Calculated properties

r2SCAN meta-GGA gives SrAg2Sn2 (C2/m) a number of 4d electrons per silver atom in filled states of 9.8, a DOS-weighted average of E − EF over occupied Ag 4d states of -5.02 eV, a number of 5s electrons per tin atom in filled states of 1.6, a DOS-weighted average of E − EF over occupied Sn 5s states of -7.45 eV, a number of 5p electrons per tin atom in filled states of 3.4 and a DOS-weighted average of E − EF over occupied Sn 5p states of -2.41 eV.
r2SCAN meta-GGA predicts that Y2Al3Ge (Pmm2) has a mean Y Bader volume of 17.1 Å3, a mean Al Bader volume of 18.1 Å3 and a mean Ge Bader volume of 32.3 Å3.
r2SCAN meta-GGA gives Ti2VIr (Ama2) a worst-axis ρ0λ of 21.1 ×10⁻¹⁶ Ω m².
r2SCAN+rVV10 predicts that BiCuP2Se6 (P-31c) has a mean Bi Bader volume of 23.8 Å3, a mean Cu Bader volume of 13.4 Å3, a mean P Bader volume of 15.2 Å3 and a mean Se Bader volume of 29.8 Å3.
r2SCAN meta-GGA predicts that Ag3GaAl (Cmcm) has an unsigned quadrupole coupling constant (QCC) of Al of 6.41 MHz and a highest nuclear quadrupole resonance frequency of aluminum of 1.82 MHz.
HSE06 hybrid DFT gives ZnCoO3 (C2/c) a theoretical minimum vertical gap between the valence and conduction bands of 1.92 eV.
r2SCAN meta-GGA gives LaZn3As3 (Ama2) a band gap Eg neglecting spin-orbit coupling (r2SCAN) of 0.49 eV.
r2SCAN+rVV10 predicts that CuAs2Se (P3m1) has an average partial charge on copper by Bader partitioning of 0.41 e, an average partial charge on arsenic by Bader partitioning of 0.06 e and an average partial charge on selenium by Bader partitioning of -0.52 e.